Calculated properties

Ag2GeS3 (P21/c), (001) surface, 11.7 Å film / DFT (LDA) / ionization potential: 5.6 eV
cubic AlIrMnNb (F-43m), (110) slab, 8.6 Å thick film / DFT-HSE06 / ionization potential: 4.9 eV
zinc blende ZnPo, (110) slab, 11.1 Å thick film / DFT-HSE06 / ionization potential: 5.1 eV
monoclinic SnPbSr₂O₆ (P2₁/c), (010) slab, 8.8 Å thick film / r2SCAN+rVV10 / ionization potential: 6.3 eV
rhombohedral LaNa₃Cl₆ (R-3), (11-20) slab, 10.5 Å thick film / DFT-r2SCAN / ionization potential: 7.1 eV
rhombohedral PbMgSe₂ (R3m), (11-20) slab, 10.0 Å thick film / DFT-r2SCAN / ionization potential: 5.0 eV
orthorhombic Ga₂InAs₂Sb (Imm2), (100) slab, 6.3 Å thick film / DFT-PBEsol / ionization potential: 4.8 eV
VOF₃, two-dimensional (2D) nanosheet / HISS / ionization potential: 12.2 eV
monoclinic Tl₃SeF (P2₁/m), (010) slab, 4.2 Å thick film / AM05 / ionization potential: 4.0 eV
galena (PbS) (Fm-3m), (110) slab, 12.5 Å thick film / DFT-PBEsol / ionization potential: 4.6 eV [observed: PbS (Fm-3m): ionisation energy = 5 eV (photoemission threshold)]
monoclinic Sn₅CdO₆ (Pm), two-dimensional (2D) nanosheet, 1-layer / rev-vdW-DF2 (remark: doubtful) / ionization potential: 5.0 eV
monoclinic Ge₂Bi₂Se₅ (Cm), (010) slab, 8.6 Å thick film / HSEsol / ionization potential: 5.0 eV
Sb₂Se₃, Te_Se (site 1 of 2) in a sheet, sublattice concentration 1/18 / DFT-HSE06 (remark: doubtful: the result may have an error that comes from the set-up or the analysis) / ionization potential: 5.3 eV
IrAsTe, (010)-cut slab, approximately 12 Å thick, with S on the outermost Te sites / DFT-r2SCAN / ionization potential: 5.7 eV
BaCaCdPAs (Cmc21), (100) surface, 4.4 Å film / DFT-r2SCAN / ionization potential: 2.6 eV
trigonal MnS₂O₆F₂ (P-3), two-dimensional (2D) nanosheet, 1-layer / r2SCAN+rVV10 / ionization potential: 6.5 eV